compound & system & functional & remark & result \\
\hline
amorphous SiO$_{2}$ with 4.1 OH per 100 Å² of surface & reaction O-H* + Ti(NMe2)4 → O-Ti(NMe2)3* + HNMe2 (Ti(NMe2)4 = tetrakis(dimethylamido)titanium) at a full inhibitor layer of bis(dimethylamino)dimethylsilane (bound by SiMe2(NMe2)2 + H* → SiC4H12N* + C2H7N; 2.1 per nm²), 1.45 nm² supercell, gas pressure 10 Pa & transition-state theory on r²SCAN+rVV10 & not checked against measurements; an unconfirmed saddle; one patch of a glass that a learned potential made; the slab has a lower form; with estimated vibrations & log10 of the net rate per site in s⁻¹, ignoring competing reactions (150 °C) -1.8; log10 of the net rate per site in s⁻¹, ignoring competing reactions (250 °C) -2.1; log10 of the net rate per site in s⁻¹, ignoring competing reactions (350 °C) -2.4 \\
defect of charge +2 consisting of holes self-trapped as a peroxide in an amorphous oxide of indium, gallium and zinc in the atomic ratio 1:3:6 & on atoms within a few Å of an O site at the top of the valence band, originally bonded to Ga at 1.87 Å, Zn at 1.94 Å, Zn at 1.95 Å, Zn at 2.24 Å, Fermi level at the conduction band minimum, against the perfect film & r2SCAN & a learned potential made the glass; not checked against measurements, and a related check on crystals missed; one site in one model & formation energy (charge +2) 3.26 eV \\
an adlayer of Cp on Ir(211) & 1.09 nm² cell & rev-vdW-DF2 & not checked against measurements; a forced packing, past saturation & mean formation energy per adsorbate (4.6 per nm², against CH4(g) and H2(g)) 4.89 eV; mean formation energy per adsorbate (5.5 per nm², against CH4(g) and H2(g)) 5.57 eV \\
gas-phase dissociation Ta(NtBu)F3 → Ta(NtBu)F2 + F & - & r²SCAN-D4//ωB97X-D3(BJ) & not checked against measurements & bond dissociation energy at 0 K 6.52 eV \\